DFT results

Q: What does AM05 give for SnHg4Se2Te3 (Cm) (remark: doubtful: it includes the strain energy of another functional's geometry)?
A: The formation energy is -0.20 eV per atom.